{"compound": "Ti6CuGa2", "space_group": "P-62m", "method": "DFT-PBEsol", "density of states within about 0.4 eV of the Fermi level [states/eV per atom]": 1.151}
{"compound": "Ga6Te3SeS2", "space_group": "Cm", "system": "Al dopant on a Ga site (site 4 of 6), on 1 of 18 sublattice sites", "method": "PET-OMat-S+D3(BJ) (machine-learned potential)", "substitution energy [eV]": -0.01}
{"compound": "CdFeGe2O6", "space_group": "C2/c", "method": "DFT-r2SCAN", "density of states within about 0.4 eV of the Fermi level [states/eV per atom]": 0.130, "spin polarisation near the Fermi level [%]": -85.76, "largest spin moment on one atom [μB]": 3.712}
{"compound": "Co3Cu4", "space_group": "R3", "method": "optB88-vdW", "net moment [μB/atom]": 0.63}
{"compound": "BeZnS2", "space_group": "Pmn21", "system": "(100) surface, 10.8 Å film", "method": "DFT-HSE06", "mean distance to the nearest neighbour [Å]": 2.126, "distance between the film's outermost nuclei [Å]": 9.528, "shortest distance between two atoms [Å]": 2.016}
{"compound": "VCr4Al", "system": "(101)-oriented film, about 8 Å thick, with tungsten in place of the outermost chromium", "method": "DFT-PBEsol", "mean distance to the nearest neighbour [Å]": 2.425, "height between the outermost atoms [Å]": 7.327, "distance from a replaced site to the nearest atom of the rest of the film [Å]": 2.318}
{"compound": "Hf2Zr2Ti3N7", "space_group": "R3m", "system": "O dopant on a N site (site 2 of 7), dopant: O, 14.3%", "method": "r2SCAN+rVV10", "density of states within about 0.4 eV of the Fermi level [states/eV per atom]": 0.380}
{"compound": "LaCoIn5", "space_group": "P4/mmm", "system": "Sr dopant on a La site, on 1 of 4 sublattice sites", "method": "DFT-r2SCAN", "density of states within about 0.4 eV of the Fermi level [states/eV per atom]": 0.427}
{"compound": "Y3CuO", "space_group": "Cmcm", "system": "neutral Y-on-Cu antisite defect, 30-atom simulation cell", "method": "BEEF-vdW", "density of states within about 0.4 eV of the Fermi level [states/eV per atom]": 0.810}
{"compound": "KCaBr3", "space_group": "R-3", "system": "(11-20)-oriented surface, 7.6 Å thick film", "method": "DFT-r2SCAN", "surface energy [J/m2]": 0.22}
{"compound": "BeCd3O4", "space_group": "Pmn21", "system": "Bi dopant on a Cd site (site 2 of 2), on 1 of 12 sublattice sites", "method": "DFT-r2SCAN", "substitution energy [eV]": 1.15}
{"compound": "TiPdIn", "space_group": "P-62m", "method": "DFT-PBEsol", "density of states within about 0.2 eV of the Fermi level [states/eV per atom]": 0.743, "spin polarisation near the Fermi level [%]": -7.85, "largest spin moment on one atom [μB]": 0.130}
{"compound": "MgRuGa", "space_group": "I4mm", "system": "(110)-oriented surface, 9.0 Å thick film", "method": "HSEsol+SOC", "work function [eV]": 4.29}
{"compound": "InGa6Sb7", "space_group": "P1", "system": "neutral Sb vacancy (site 2 of 4), 28-atom cell, from the pure elements", "method": "DFT-HSE06", "remark": "doubtful: it includes the strain energy of another functional's geometry", "defect formation energy [eV]": 3.39}
{"compound": "InYAl2N4", "space_group": "P3m1", "system": "Ge dopant on an Al site (site 1 of 2), (0001) biaxial strain ε_∥ = +3% (ordered-cell indexing), 1 of 8 sublattice sites", "method": "DFT-PBEsol", "lattice constant a [Å]": 3.472, "lattice constant c [Å]": 10.65, "mean distance from the doped site to its 4 nearest neighbours [Å]": 2.005, "change in volume per atom [%]": 0.488}
{"compound": "AgAuPdSn", "space_group": "F-43m", "system": "(110)-oriented surface, 9.2 Å thick film", "method": "BEEF-vdW", "work function [eV]": 4.63}
{"compound": "HfAuN", "space_group": "I4/mmm", "system": "(100)-oriented surface, 3.9 Å thick film", "method": "DFT-r2SCAN", "surface energy [J/m2]": 1.33}
{"compound": "WRu3CoSi5", "space_group": "P4mm", "system": "Cu substituting for Ru (next to 1 Co, 4 Ru, 8 Si and 1 W), 1 in 12", "method": "DFT-r2SCAN", "density of states within about 0.4 eV of the Fermi level [states/eV per atom]": 0.434}
{"compound": "Ga7PAs2Sb4", "space_group": "Imm2", "system": "neutral Sb vacancy (site 4 of 4), 28-atom cell, from the pure elements", "method": "SevenNet-0 (machine-learned potential)", "defect formation energy [eV]": 1.88}
{"compound": "MoInO4", "space_group": "P21/c", "system": "N dopant on an O site (site 1 of 4), on 1 of 32 sublattice sites", "method": "DFT-HSE06", "substitution energy [eV]": 3.30}
{"compound": "Zn6S5Te", "space_group": "C2", "system": "(100)-oriented surface, 17.4 Å thick film", "method": "DFT-PBEsol", "electron affinity [eV]": 3.85}
{"compound": "Ag2CdGeTeS3", "space_group": "P1", "method": "DFT-HSE06", "computed band gap [eV]": 1.67}
{"compound": "CoCl3", "system": "neutral Co vacancy in a sheet, 32-atom simulation cell", "method": "DFT-HSE06", "electron affinity [eV]": 7.44}
{"compound": "CdZn5Te6", "space_group": "P-4m2", "system": "Ga substituting for Zn (site 3 of 3), 1 in 10", "method": "DFT-r2SCAN", "remark": "doubtful", "substitution energy [eV]": 1.26}
{"compound": "ZrPt2Si2", "space_group": "P4/nmm", "method": "PET-OMat-S (machine-learned potential)", "remark": "without LO-TO splitting", "top optical phonon [cm-1]": 442}
{"compound": "W2GaSi3", "space_group": "P4mm", "system": "neutral W vacancy (next to 1 Ga and 9 Si), 24-atom cell, chemical potentials of the pure elements", "method": "PET-OMat-S (machine-learned potential)", "defect formation energy [eV]": 3.54}
{"compound": "CuZn", "space_group": "R-3m", "system": "Na dopant on a Zn site, +1.5% biaxial strain in the (111) plane, 1/16 doping", "method": "DFT-PBEsol", "density of states within about 0.4 eV of the Fermi level [states/eV per atom]": 0.250}
{"compound": "BaZn2AlGe", "space_group": "I4mm", "system": "(100)-oriented surface, 11.1 Å thick film", "method": "HISS+SOC", "density of states within about 0.2 eV of the Fermi level [states/eV per atom]": 0.260}
{"compound": "PtPd5", "space_group": "C2/m", "system": "(010)-oriented surface, 4.1 Å thick film", "method": "EAM (force field)", "surface energy [J/m2]": 1.87}
{"compound": "InGaAl3As5", "space_group": "Cm", "system": "(010)-oriented surface, 4.1 Å thick film", "method": "DFT-r2SCAN", "ionization energy [eV]": 5.72}
{"compound": "LuSc3C3", "space_group": "Cc", "method": "DFT-r2SCAN", "bulk modulus [GPa]": 113}
{"compound": "HfPdAu2", "space_group": "Pmmn", "system": "(001)-oriented surface, 20.0 Å thick film", "method": "HISS", "computed band gap [eV]": 0.00}